First-principles data

gaseous PCl2(OiPr) (name: dichloro(isopropoxy)phosphine) was studied in binary-encounter-Bethe (BEB) theory on G0W0 levels//ωB97X-D3(BJ) (remark: not checked against measurements), where its peak position of the electron-impact ionization cross section equals 73 eV. P on N's site in wurtzite AlN (space group P63mc) (charge +4, atom: P with 2 N at 1.76 to 1.88 Å and 4 Al at 2.16 to 2.57 Å, part of the defect) was studied in r2SCAN ΔSCF (remark: such values missed their lab check, which had only other elements; metastable, as the same atoms form a lower defect), where its P 2p XPS shift due to final-state effects (referenced to phosphorus substituting for aluminum in the +2 charge state) equals -0.46 eV. Within r²SCAN, iridium interstitial in amorphous Ta2O5 (charge +3, mean over cells' lowest sites) (remark: a learned potential made the glass) is found to have a net Bader charge of Ir of 1.48 e and a total spin magnetic moment of 0.0 μB. An O atom (bonded to 1 Ga and 3 Zn; 2.51 Å from the defect) at interstitial H (charge -1; as H on metal; nearest metals Zn at 1.6 Å, Zn at 1.8 Å, Zn at 3.0 Å, Zn at 3.0 Å and Zn at 3.2 Å) in amorphous Ga-Zn oxide (Ga:Zn = 1:5) was studied in r²SCAN (remark: not checked against measurements; a learned potential made the glass; usually not the lowest form at this charge; without the cell's charged background, about 0.2 eV higher per unit of positive charge; with the core hole its sign may differ), where its initial-state O 1s core-level binding energy shift relative to the O average in the defect-free film equals -0.40 eV and its O 1s binding energy shift in the initial-state approximation, relative to the same atom without the defect equals -0.35 eV. An O atom (bonded to 2 Ga and 1 Zn at 1.84 to 2.01 Å) in In-Ga-Zn oxide (amorphous, 1:3:2 metal atomic ratio) (defect-free, quenched sample 6) was studied in r2SCAN with semicore states (remark: such values missed their lab check; a learned potential made the glass), where its electric quadrupole coupling constant C_Q of the O-17 nucleus equals 5.55 MHz. The band of the rock of CH3 bonded to Si (mixed with the antisymmetric Si-C stretch of CH3 bonded to Si; the 2nd highest in wavenumber of 3 such; 2 modes per cell) at the reacting site before the step O-SiMe3* + AlCl3 → O-AlCl2* + SiMe3Cl (earlier: SiMe3(NMe2) binds at O-H and loses NMe2 as HNMe2) on hydroxylated (101) face of α-cristobalite SiO2 with 4.9 OH nm⁻² present as single silanols (1.6 nm² cell) was studied in GGA-PBEsol (remark: such values missed their lab check in r2SCAN+rVV10), where its harmonic freq. (intensity-weighted avg.) equals 740 cm-1. Within r²SCAN, an O atom (bonded to 2 In and 2 Zn; 3.15 Å from the defect) at an O vacancy (charge +2; the missing O was bonded to 3 In and 1 Zn; nearest metals In at 2.2 Å, In at 2.4 Å, Zn at 2.7 Å, In at 2.7 Å and Zn at 2.9 Å) in amorphous In-Ga-Zn oxide (In:Ga:Zn = 3:1:1) (remark: not checked against measurements; a learned potential made the glass; without the cell's charged background, about 0.2 eV higher per unit of positive charge; with the core hole its sign may differ) is found to have an initial-state O 1s core-level binding energy shift relative to the O average in the defect-free film of 0.59 eV and an O 1s binding energy shift in the initial-state approximation, relative to the same atom without the defect of 0.24 eV. An O atom (bonded to 3 Ga; 2.82 Å from the defect) at an O vacancy (charge 0; the missing O was bonded to 3 Ga; nearest metals Ga at 1.5 Å, Ga at 1.8 Å, Ga at 2.4 Å, Ga at 2.9 Å and In at 3.6 Å) in amorphous ternary oxide containing indium and gallium in a mole ratio of 1 to 5 was studied in LAK on r2SCAN geometries (remark: such values missed their lab check; a learned potential made the glass), where its electric quadrupole coupling constant C_Q of the O-17 nucleus equals 4.76 MHz. Within ωB97M-V/SMD//B3LYP-D4, the second reaction intermediate of aqueous-phase cleavage of Ti(OH)F2-OTi(OH)3, a TiO2 cluster model, at the Ti-O bond by the F⁻ anion (3 further explicit waters, etchant at 1 mol/L, a path on which the metal first binds the new group; at this point: with the bond whole and a new group other than water on the metal) is found to have a Ti–O(leaving group) Wiberg bond index of 0.44, a net atomic charge of the titanium centre from intrinsic atomic orbitals of 1.51 e and an IAO charge q(O) of the leaving atom of -0.82 e. gaseous InEt2(hmds) (name: (bis(trimethylsilyl)amido)diethylindium (INCA-1)) was studied in G0W0@ωB97X-D3(BJ)//ωB97X-D3(BJ) (remark: not checked against measurements), where its IE of occupied level 26, numbered from the top with degenerate levels merged equals 24.6 eV. the reaction AlH2(Me-amd)* → AlH2* + Me-amd* on Al-terminated Ni2Al3(10-11) (Me-amd: N,N'-dimethylacetamidinate) was studied in harmonic transition-state theory on rev-vdW-DF2 (remark: this method missed its lab check on barriers; the barrier may be far too high, as the path may not begin at the reactant's lowest pose; no saddle, as the path falls straight to the products), where its log10 of the forward rate coefficient in s⁻¹ at 200 °C equals 7.5, its log10 of the forward rate coefficient in s⁻¹ at 300 °C equals 8.6, its log10 of the forward rate coefficient in s⁻¹ at 400 °C equals 9.4, its log10 of the reverse reaction rate per site in s⁻¹ at unit coverages and 300 °C equals 7.9 and its log10 of the reactive sticking probability at 300 °C equals 0.0. Within HSE, the (Si_Ga–V_P) defect complex in 3C-GaP (charge -1, spin 1/2, about C1 symmetry, nucleus: Si with 3 P at 2.32 to 2.36 Å, part of the defect, 3.49 Å from the atom with the most spin) (remark: a lower, rearranged state exists; the isotropic part lacks core polarization) is found to have a ²⁹Si principal hyperfine coupling constant (smallest in magnitude) of -93.3 MHz, a median-magnitude eigenvalue of A(²⁹Si) of -99.9 MHz and a largest-magnitude principal component of A(²⁹Si) of -110 MHz. An O atom (bonded to 1 Si at 1.68 Å and 2 Hf at 2.15 to 2.40 Å; bonded to the added Si; 1.3 Å into the amorphous HfO2 from the interface) at an In dangling bond (backed by two As and one O) with Si in place of the In (charge +1; spin moment 1 μB; 0.1 Å into the InAs from the interface) in a stack of HfO2/InAs(001) stack (In-terminated substrate) was studied in HSE06 ΔSCF (remark: atoms' shifts narrowly missed their lab check; one small model of the interface; the mean of any spin-split line), where its E_B − ⟨E_B⟩ for O 1s (average taken inside the amorphous HfO2 without the defect) equals 0.65 eV. Within r2SCAN+rVV10, perovskite SrHfO3 with 1 Hf replaced by C in a supercell of 8 formula units (stress-free, space group P1, pseudocubic axes a ≤ b ≤ c) (remark: not checked against measurements) is found to have a unit cell parameter a of 4.063 Å, a lattice constant b of 4.068 Å, a c-axis lattice constant of 4.079 Å, a V/f.u. of 67.40 Å3, a mean interoctahedral B–X–B bond angle of 155.6 deg and a maximum lattice angle deviation from 90° of 0.9 deg. An H that isn't a hydroxyl's at interstitial H (charge 0; with a neutral H atom or a hole on O) in amorphous ternary oxide containing gallium and zinc in a mole ratio of 5 to 1 was studied in r²SCAN (remark: a learned potential made the glass; such forms are almost never the stable ones), where its ¹H isotropic hyperfine coupling a_iso averaged over 6 sites equals 1154 MHz, its lowest ¹H Fermi contact hyperfine coupling among 6 sites equals 1068 MHz, its maximum isotropic ¹H hyperfine coupling constant over 6 sites equals 1252 MHz and its variability (1 SD) of the Fermi contact term of the ¹H hyperfine interaction across 6 sites equals 62 MHz. Within rev-vdW-DF2//r2SCAN+rVV10, the removal of one surface atom as GeCl2(g) on Ge(100)-(2×1), with one H on each dimer atom, after replacing 1.6 H per nm² by Cl (1.28 nm² cell) (remark: not checked against measurements; an upper bound) is found to have an energy cost of removal at the easiest site found, with any ligands abstracted from the surface of 3.88 eV. Within B3LYP-D4/C-PCM, the intermediate in the aqueous oxidation of the Si-Si bond of Si(OH)F-Si on an edge of a ten-atom cage cut from silicon and capped with H, as on a (100) face (a cluster model of silicon) by H2O2 with HCl (3 further explicit waters, etchant at 1 mol/L, its parts already together, multistep oxidation; at this point: adduct) is found to have an interatomic distance r(Si-Si) for the bond to the departing group of 2.365 Å. Within r2SCAN+rVV10//rev-vdW-DF2, Ni(CH2CHCH2)Cp adsorbed on Ni/Si-terminated NiSi(111) precovered with 2.6 Si per nm² (1.16 nm² cell) (remark: the same calculation in rev-vdW-DF2 missed its lab check on clean surfaces; it binds differently on the clean surface) is found to have a ΔE_ads relative to the clean surface (positive = weaker adsorption) of 0.14 eV. Within PBEsol (partly with r2SCAN force constants) + T-matrix, a vacancy on Ga's site in beta-Ga2O3 (space group C2/m) (tetrahedral Ga site, charge -3) (remark: not checked against measurements; the defect's scattering is probably a little low; a charged defect's resonance can depend on the cell's size; the change in the bonds probably reaches beyond the atoms calculated; a lower structure may have been missed; this charge state may not be the stable one) is found to have a f_res,min from the phonon scattering phase shifts, sharp or broad resonance of 3.0 THz. diffusion of the interstitial O along the coincidence interface of Pnma NiSi(010) with two sheets of graphene (matched at 4:21 surface cells, rotated by 12.6°, graphene strained by 2.4% and 1%) was studied in r2SCAN+rVV10 (remark: the same calculation in r2SCAN missed its lab check; an idealized interface; some host atoms leave their sites in the lowest form), where its excess migration barrier over bulk for the easiest direction equals 1.33 eV and its migration barrier in the easiest direction minus the bulk's, plus the segregation energy equals -2.19 eV. Within r2SCAN molecular dynamics, the As PKA in cubic AlAs (space group F-43m) (bonded to 4 Al, 144-atom cell at 0 K, kicked along [0.17 -1 0.01], 48° from pointing at a bonded neighbour, on a line that passes 1.6 Å from the Al atom 4.4 Å ahead, one trajectory after a recoil of 17.2 eV) is found to have a kinetic energy of the primary knock-on atom at 677.84 fs of 0.24 eV. interstitial Si near the interface of SiO2 on Si(001) (model 3) (4.2 Å into the amorphous SiO2 from interface 1, bonded to 4 O at charge +2, bonded to 3 O + 1 Si at charge 0) was studied in HSE (remark: one site in one model; the defect moves or rebonds away from this site; this method missed its lab check), where its trap energy E_T − E_V for the +1/0 transition, referenced to the Si valence band equals 0.08 eV, its depth of the (+1/0) transition level below the Si conduction band edge equals 1.04 eV, its (+1/0) charge transition level above the VBM of amorphous SiO2 equals 3.77 eV and its E_c − E(+1/0), amorphous SiO2 equals 3.70 eV. Within r²SCAN, Al on Hf's site next to Nb on Hf's site in monoclinic HfO2 (space group P21/c) (in its lowest form at each charge) (remark: the pair may not be bound; the supercell may bias an open shell's anisotropy; not checked against measurements) is found to have a minimum eigenvalue of the elastic dipole tensor P(q = -2), electron chemical potential at the VBM (positive for a defect that expands the host) of -14.4 eV, a middle of the three eigenvalues of the elastic dipole P, charge state q = -2, Fermi level pinned at the VBM, P > 0 for expansion of -0.6 eV and a highest principal component of the elastic dipole tensor, P_max (charge state -2, Fermi level at the valence band maximum, positive for expansion of the host) of 3.9 eV. Within GGA-PBEsol, the band of the C-C stretch of CH3 bonded to C (mixed with the rock of CH3 bonded to C; skeletal bend at C bonded to three C and N; the highest in wavenumber of 3 such; 2 modes per cell) at the reacting site before the step O-H* + O-SiH2(NHtBu)* → (O)2SiH2* + tBuNH2 (earlier: SiH2(NHtBu)2 binds at O-H and loses NHtBu as tBuNH2) on amorphous InGaZnO4 with a surface OH density of 6.9 nm⁻² (1.2 nm² cell) (remark: one small patch, and a learned potential made the glass) is found to have a mean internuclear distance r of the bonds taking part in the stretch of 1.528 Å.